Sc2Ta2Os2Pt (I4/mmm) was studied in PBEsol, where its phonon-limited resistivity along the most conductive direction at 300 K equals 12.44 uOhm cm, its ratio of the resistivity along the least conductive direction to that along the most conductive equals 3.03 and its 300 K nanowire resistivity for a square cross section 8 nm on a side equals 23.0 uOhm cm.
orthorhombic SbICl2 (Pnma, #62) was studied in r2SCAN+D4, where its net spin moment equals 0.00 μ_B/atom.
Within r2SCAN, tetragonal LiNi2FeO4 (I4/mmm, #139) is found to have an enthalpy of formation of -1.54 eV atom⁻¹.
Within PBE, trigonal CsBi (P3_121, #152) is found to have a calculated lowest direct bandgap of 0.67 eV.